First-principles data

Q: What does r2SCAN+rVV10 give for a short-circuited capacitor of (100)-oriented tetragonal ZrO2 (space group P42/nmc) with (110)-oriented platinum electrodes (8 cation planes thick, clamped to the polar phase's lattice, pseudocubic indices, fourfold axis in the plane along the polar phase's long axis, fcc Pt strained to fit the film, abrupt single-domain model, at the narrower of its two interfaces) (remark: not checked against measurements; the electrode is strained by up to 5.3%; an electrode reconstructed)?
A: The areal density of O(film)–Pt(electrode) contacts is 7.5 per nm², the shortest distance from a film oxygen atom to an electrode platinum atom is 2.03 Å, the avg. contact length, film O to electrode Pt is 2.06 Å, the areal density of Zr(film)–Pt(electrode) contacts is 20.0 per nm², the shortest distance from a film zirconium atom to an electrode platinum atom is 2.79 Å and the avg. contact length, film Zr to electrode Pt is 3.22 Å.

Task: estimate the r2SCAN+rVV10 result for a Pca2_1 Hf0.5Zr0.5O2(111) ferroelectric capacitor with Pt(111) electrodes under short-circuit boundary conditions (6 cation planes thick, ordered alloy, fcc Pt strained to fit the film, abrupt single-domain model, polarization counted from cubic fluorite, with Ta in place of all the outermost cations and 1/2 O added for each outermost cation at its top interface, polarized toward the top interface, at the interface that the polarization points away from) (remark: not checked against measurements; an electrode reconstructed).
Answer: areal density of O(film)–Pt(electrode) contacts 6.6 per nm², shortest distance from a film oxygen atom to an electrode platinum atom 2.02 Å, avg. contact length, film O to electrode Pt 2.12 Å, areal density of Hf(film)–Pt(electrode) contacts 13.3 per nm², shortest distance from a film hafnium atom to an electrode platinum atom 3.03 Å and avg. contact length, film Hf to electrode Pt 3.44 Å